Simulation summary

adsorbed OOH on Ir(111) with preadsorbed O at 9.7 atoms/nm², surface cell area 1.03 nm²
functional: rev-vdW-DF2
remark: this method missed its lab check on clean surfaces; the layer rearranges into a higher form than its reference, and a lower one may exist; the search may have missed a lower arrangement of the layer
formation energy (against H2O(g) and H2(g)): 3.66 eV

SiClOCH3 adsorbed on Si-terminated ZrSi2(021) (axes c < a < b)
functional: rev-vdW-DF2
remark: this method missed its lab check
formation energy (against CH4(g), H2O(g), SiH4(g), HCl(g) and H2(g)): -1.47 eV

SiH₃* on Si-terminated Mo₃Si(110) precovered by CO* at 3.0 nm⁻², surface cell area 1.35 nm²
functional: rev-vdW-DF2
remark: this method missed its lab check on clean surfaces
formation energy (against SiH4(g) and H2(g)): -1.17 eV
change in adsorption energy from the clean surface (positive if weaker): 0.01 eV

vacant O site near the interface of amorphous Al₂O₃ on bixbyite-phase In₂O₃(001), 3.0 Å into the amorphous Al2O3 from interface 1, at a site bonded to 3 Al, Fermi level at the VBM of bixbyite In2O3, against O2 molecules
functional: HSE06
remark: one site in one model; not checked against measurements
formation energy (charge +1): 3.46 eV
formation energy (charge 0): 6.26 eV

As monovacancy near the interface of HfO₂-capped, In-terminated InAs(001), 5.0 Å into the InAs from interface 1, the upper cation-terminated (001) face of InAs against HfO2, at a site bonded to 4 In, Fermi level at the VBM of InAs, against grey As
functional: HSE06
remark: one site in one model; the defect moves or rebonds away from this site; not converged with the cell's size; not checked against measurements
formation energy (charge -3): 5.53 eV

vacancy on the Ga site near the interface of SiO₂ and GaN (11̄00), 0.6 Å into the GaN from interface 2, at a site bonded to 3 N + 1 O, Fermi level at the VBM of GaN, against α-Ga
functional: HSE06
remark: one site in one model; includes a wider rearrangement of the stack; not converged with the cell's size; a hybrid's energy for a metal is a doubtful reference; not checked against measurements
formation energy (charge +3): 1.29 eV
formation energy (charge 0): 5.50 eV
formation energy (charge -1): 8.87 eV

CH₃NC(CH)N* on Al/Cu-terminated θ-CuAl₂(101)
functional: rev-vdW-DF2
remark: this method missed its lab check
formation energy (against CH4(g), NH3(g) and H2(g)): 2.78 eV

CH3CHI adsorbed on Ru(0001) precovered with 0.6 cymene per nm², 1.59 nm² cell, cymene: p-cymene
functional: rev-vdW-DF2
remark: this method missed its lab check on clean surfaces
formation energy (against CH4(g), HI(g) and H2(g)): 1.96 eV

interstitial oxygen in amorphous indium zinc oxide (In:Zn = 5:1), where the defect of charge 0 is a peroxide species, first O coordinated to Zn at 1.95 Å and In at 2.36 Å, second to Zn at 2.12 Å and In at 2.15 Å, E_F at the bottom of the conduction band, with respect to 1/2 O₂
functional: HISS
remark: a learned potential made the glass; not checked against measurements, and a related check on crystals missed; one site in one model; includes a lasting rearrangement of the glass
formation energy (charge -2): -1.18 eV

near-interface Si vacancy in SiO₂/Si₀.₇₅Ge₀.₂₅(001) with the Si₀.₇₅Ge₀.₂₅ strained to match Si, 3.5 Å from interface 1 toward the Si₀.₇₅Ge₀.₂₅ interior, site neighbours 1 Ge + 3 Si, Fermi level at the valence-band edge of Si₀.₇₅Ge₀.₂₅, relative to elemental Si
functional: HSE06
remark: one site in one model; a nearby site is lower; a lower state of another sort isn't counted; not checked against measurements
formation energy (charge +1): 4.32 eV
formation energy (charge -2): 5.12 eV

AlH(CH₃) on aluminum-terminated RuAl(100) with a pre-existing acetylacetonate (acac) coverage of 2.5 per nm², 1.61 nm² cell, acac: acetylacetonate
functional: rev-vdW-DF2
remark: this method missed its lab check on clean surfaces
formation energy (against Al(s) and CH4(g)): -0.72 eV

interstitial O in amorphous In-Zn oxide (In:Zn = 1:3), at a site where it rests at charge 0 as a peroxide ion, with O bonded to Zn at 1.98 Å, Zn at 2.00 Å, and O bonded to Zn at 1.99 Å, In at 2.14 Å, Fermi level at the conduction band minimum, against ½O2
functional: HISS
remark: a learned potential made the glass; not checked against measurements, and a related check on crystals missed; a single hole may be bound too weakly; one site in one model; includes a lasting rearrangement of the glass
formation energy (charge -1): 0.42 eV

SiH₂I adsorbed on Ni/Si-terminated NiSi(111) precovered with 1.9 ethylcyclopentadienyl groups per square nanometre, surface cell area 1.54 nm²
functional: RPBE//rev-vdW-DF2
remark: the same calculation in rev-vdW-DF2 missed its lab check on clean surfaces
formation energy (against SiH4(g), HI(g) and H2(g)): -1.12 eV

interstitial O near the a-HfO₂/a-InGaZnO₄ interface, 0.0 Å into the amorphous HfO2 from interface 1, bonded to 2 O at charge +2, bonded to 1 Ga + 1 Hf + 1 Zn at charge -2, Fermi level at the VBM of amorphous InGaZnO4, against O2 molecules
functional: r²SCAN
remark: one site in one model; includes a wider rearrangement of the stack; the defect moves or rebonds away from this site; not checked against measurements
formation energy (charge 0): 0.37 eV
formation energy (charge -1): 2.33 eV

Rh(cod)Cp adsorbed on Rh(111) precovered with 7.6 CO per nm², 1.57 nm² cell, cod: 1,5-cyclooctadiene
functional: rev-vdW-DF2
remark: this method missed its lab check on clean surfaces
formation energy (against Rh(cod)Cp(g)): -2.49 eV
change in adsorption energy from the clean surface (positive if weaker): -0.94 eV

cyclo[CH₂CH₂CH₂CHCHCH]* on Pt(111)
functional: r2SCAN+rVV10//rev-vdW-DF2
remark: the same calculation in rev-vdW-DF2 missed its lab check
formation energy (against CH4(g) and H2(g)): 4.17 eV